MgO, Ga–Ti defect pair (Ga_Mg–Ti_Mg), charge -1, spin 1, about C2v symmetry, nucleus: Mg with 6 O at 2.10 to 2.15 Å, 2.87 Å from the atom with the most spin, mean of 4 alike
functional: DD-PBE0 on HSE06 geometries
quadrupole coupling eQVzz/h of ²⁵Mg: 3.02 MHz
net spin on the atom (in its Voronoi cell): 0.014 electrons